First-principles data

Calculations on tetragonal FePdP (P4/nmm, #129) with PBEsol+SOC yield an electronic density of states near the Fermi level (within about 0.4 eV) of 0.960 states/eV per atom.
Calculations on cubic Y2Pd6B (Fm-3m, #225) with DFT-r2SCAN yield a lattice constant a of 8.352 angstrom.
With DFT-r2SCAN, we obtain for neutral vanadium on the Te site (site 1 of 4) in hexagonal WMo2VTe8 (P-6m2, #187) (vs. pure elements, 36 atoms/cell) (remark: doubtful: it includes the strain energy of another functional's geometry) an E_form of 2.58 eV.
Calculations on trigonal ordered In0.5Al0.5N (P3m1, #156) with WC yield a calculated largest energy gap near the Fermi level of 0.962 eV and a calculated highest occupied to lowest unoccupied eigenvalue gap of 0.962 eV. Measurements on In0.5Al0.5N (alloy, wurtzite, P63mc) find an optical gap of 2.56 eV (film, sputtered on sapphire, degenerate n-type 10^20-10^21 cm-3, Burstein-Moss shifted).